Computed values

## Cu6BaAs2 in P4/mmm, No. 123, Ge dopant on an As site (GeAs), 12.5% Ge
optB88-vdW results
DOS near EF (about ±0.4 eV): 0.301 states/eV per atom

## L12 Ni3Sn in Pm-3m
optB88-vdW results
DOS near EF (about ±0.4 eV): 0.835 states/eV per atom

## Pt2Al3 in P-3m1, Co substituting for Al (6-fold site), 1 in 18
DFT (PBEsol) results
DOS near EF (about ±0.4 eV): 0.323 states/eV per atom
spin polarization near the Fermi level: -28.91 %
total spin magnetic moment of the cell: 2.173 μ_B
largest local magnetic moment (spin contribution): 1.791 μ_B

## ordered Sc2In0.5Ga0.5N in P-6m2, No. 187, neutral Ga on the N site (GaN), 32-atom cell
BEEF-vdW results
DOS near EF (about ±0.4 eV): 0.584 states/eV per atom

## LaYS2 in R-3m
DFT (r2SCAN) results
DOS near EF (about ±0.4 eV): 0.475 states/eV per atom

## ordered Hf0.5Ti0.5SeTe in P3m1, No. 156, Bi dopant on a Te site (BiTe) (site 2 of 4), 1 in 12
rVV10 results
DOS near EF (about ±0.4 eV): 0.441 states/eV per atom

## ordered Sn0.125Ge0.875 in Imm2, No. 44, Si dopant on a Ge site (SiGe) (site 7 of 7), 1 in 28
DFT (PBEsol) results
DOS near EF (about ±0.4 eV): 0.088 states/eV per atom

## Nb5B2P in I4/mcm, No. 140
r2SCAN+SOC results
DOS near EF (about ±0.4 eV): 0.261 states/eV per atom

## Zr2PtPdAl2 in P-6m2, neutral Pt vacancy, 36-atom cell
hybrid DFT (HSE06) results
DOS near EF (about ±0.4 eV): 0.490 states/eV per atom

## SnGa5Ba5 in P-6m2, No. 187
r2SCAN+SOC results
DOS near EF (about ±0.4 eV): 0.361 states/eV per atom

## Al2Mo5Ti in P-4m2, No. 115
HSE12s results
DOS near EF (about ±0.4 eV): 0.451 states/eV per atom

## Pt12Hf3Sc in P4/mmm, No. 123, neutral missing Pt atom (VPt) (site 2 of 5), 32-atom cell
MS1 results
DOS near EF (about ±0.4 eV): 0.324 states/eV per atom